diamond(100)(2×1) with each dimer atom capped by one F, etch step (*C)2(*CF)CF + F(g) → (*C)(*CF)CF2 + *C• (F• breaking the C-C back bond), 1.01 nm² surface cell by RPBE//r2SCAN+rVV10 (remark: not checked against measurements) -> adsorption energy of the unreacted molecule (negative = exothermic) 0.01 eV, ΔE from the separated reactants to the product 2.40 eV
amorphous gallium zinc oxide with an atomic Ga:Zn ratio of 1:5, Zn atom (neighbours O at 1.94 and 2.13 Å; H at 1.70 Å; nearest metal Zn at 2.43 Å; 1.61 Å from the defect) at an O vacancy with one H 2.4 Å away (charge -1; as H on metal; the missing O was bonded to 4 Zn; the metals nearest to the vacant site are Zn at 1.6 Å, Zn at 1.6 Å, Zn at 1.8 Å, Zn at 2.3 Å and Zn at 3.2 Å) by LAK ΔSCF on r2SCAN geometries (remark: not checked against measurements; a learned potential made the glass; the structure isn't a minimum in HSE06; it may ionize in a larger cell; metals trap two of the electrons, and in HSE06 such forms are almost never as stable as charge +1; without the cell's charged background, about 0.2 eV higher per unit of positive charge) -> ΔBE(Zn 2p) relative to the Zn mean in the defect-free film -0.15 eV
(100)-oriented δ-ZnCl2 surface, reaction Zn(tfac)2* → Zn vacancy + Zn(tfac)2(g) (tfac = trifluoroacetylacetonate) at a top Zn atom (originally bonded to 4 Cl), 1.82 nm² surface cell by HSE06-D3(BJ)//r2SCAN+rVV10 (remark: not checked against measurements; a state may be metastable) -> desorption energy of the etching product 1.66 eV
bare Ge(100), with buckled dimers (p(2×2)), I atom (bonded to Hf, and to Ge of the surface; I-Hf 2.86 Å, I-surface Ge 2.92 Å; one of 2 alike) of intact adsorbed HfI4, coverage 0.78 per nm² by PBEsol ΔSCF on r2SCAN+rVV10 geometries (remark: not checked against measurements) -> I 3d5/2 core-level shift (CLS) from the line of I bound to Hf in gas-phase HfI4 -1.62 eV
CdTe (F-43m) with Cu on 6.25% of the Cd sites (9.0×10²⁰ cm⁻³), periodic array of neutral dopants, at the undoped r2SCAN+rVV10 lattice, no spin-orbit coupling by HSE06 on r2SCAN geometries (remark: not checked against measurements) -> doping-induced valence band edge shift (aligned at the host cores) 0.158 eV, valence-band-edge spectral weight after doping 89 %, atom-projected weight of Cu at the valence band edge EV 8.4 %, CBM energy of the doped crystal relative to the pristine CBM, after alignment at the host cores 0.041 eV, unfolded weight at the conduction band edge Ec 100 %, CBM weight on Cu 1.8 %
HfZrO4 (Pc), Ag on Hf's site, polar orthorhombic phase, Hf and Zr in alternate (001) planes, charge 0, spin 1/2, about C1 symmetry, nucleus: Zr with 7 O at 2.09 to 2.26 Å, 2.09 Å from the atom with the most spin by r2SCAN on HSE06 geometries -> net unpaired spin inside the atomic Voronoi polyhedron -0.005 electrons
NbN (P-6m2), Sb migration by the interstitial mechanism by RPBE on r2SCAN geometries (remark: not checked against measurements; a lower path may be missing) -> migration barrier within the (001) plane 3.75 eV, upper bound on the 3D migration barrier 4.13 eV, highest saddle-point energy along the Sb diffusion path relative to bulk Sb 16.44 eV, migration barrier for purely interstitial diffusion, without occupying a host lattice site 2.46 eV
Mg segregated at the Σ5 (210)[001] symmetric tilt grain boundary in bcc W, solute at the most compressed W site of the GB, 1 atom per 0.90 nm² by r²SCAN (remark: this method missed its lab check) -> solute binding energy relative to a substitutional site in bulk W, negative if bound -0.22 eV
a (001) superlattice of perovskite SrTiO3 and SrZrO3, 2 and 2 cation planes in turn, stress-free, space group Pmc21, pseudocubic axes a ≤ b by GGA-PBEsol (remark: the same calculation in r2SCAN+rVV10 missed its lab check; the cell is polar, so this may be a frozen ferroelectric's response; omits the quantum motion that keeps real SrTiO3 non-polar) -> soft-mode frequency ωs in the a direction 146 cm⁻¹, frequency of the soft mode polarized along b 146 cm⁻¹, ω_soft (E ∥ c) 104 cm⁻¹, relative weight of the soft mode in the phonon part of the permittivity (E ∥ a) 0.12, relative contribution of the soft mode to the lattice dielectric constant along b 0.12, soft-mode fraction of the ionic dielectric constant along c 0.32
α-cristobalite SiO2(101) with 4.9 single silanols per nm², band of the Hf-Cl stretch of Cl bonded to Hf (2 modes per cell) at the reacting site after the step O-HfCl3* + tBuOH → O-HfCl2(OtBu)* + HCl (earlier: HfCl4 binds at O-H and loses Cl as HCl), 1.6 nm² cell by rev-vdW-DF2 (remark: such values missed their lab check in r2SCAN+rVV10; the product may have lower forms; less sure, as it couples to atoms that were held) -> mean harmonic wavenumber weighted by IR intensity 351 cm⁻¹
PtAl2 (#225), freestanding (110) thin film (t = 0.21 nm), number of atomic layers N = 1 by r²SCAN -> density of states at the Fermi level 0.567 states/(eV atom)
MoC (#187), Zr in solid solution, rich limits from the elemental reference phases or the onset of spontaneous vacancy formation, neglecting secondary compound phases by PBEsol on r2SCAN geometries (remark: the same calculation in r2SCAN missed its lab check) -> activation energy for Mo-vacancy-mediated diffusion at equilibrium under Mo-rich conditions, referenced to the most stable site 8.94 eV, C-rich equilibrium activation enthalpy of diffusion via V_Mo, with its most stable site as the zero of energy 8.49 eV
CH3CHCH2* → CH3CCH2* + H* on Al/Cu-terminated η2-CuAl(001) (axes b < c < a) by rev-vdW-DF2 (remark: not checked against measurements) -> reaction energy E_rxn, non-interacting separate adsorbates 0.71 eV
4H-SiC (P63mc), Be on Si's site next to Be on Si's site, 4H polytype, charge -1, spin 1/2, on the hexagonal site of Si and the hexagonal site of Si, about C1 symmetry, nucleus: Si with 4 C at 1.87 to 1.89 Å, 1.87 Å from the atom with the most spin by DD-PBE0 on HSE06 geometries -> net unpaired spin inside the atomic Voronoi polyhedron 0.005 electrons
aqueous conversion of [GaF3(OH)(H2O)]⁻ (trigonal bipyramidal, singlet) to [GaF3(OH)(H2O)2]⁻ (octahedral, singlet), H₂O(l) used to balance the equation by r2SCAN-D4/SMD//B3LYP-D4 with no outer waters (remark: not checked against measurements) -> standard-state Gibbs free energy change (25 °C) 19.6 kJ/mol
SiHI2(a) → SiI2(a) + H(a) on Si-terminated Mo3Si(110) predosed to a coverage of 14.8 N atoms/nm², surface cell area 1.35 nm² by optB88-vdW//rev-vdW-DF2 (remark: the same calculation in rev-vdW-DF2 missed its lab check on clean surfaces' barriers; the layer has a lower arrangement that the search missed; the surface itself rearranges; counts from the reactant's rearranged layer; the top may be too high, as its layer is in a higher form than the reactant's; may include a further rebuilding of the surface; the top lies below the separated reactants or products) -> change in apparent activation energy relative to the clean surface, both measured from the gas phase 0.48 eV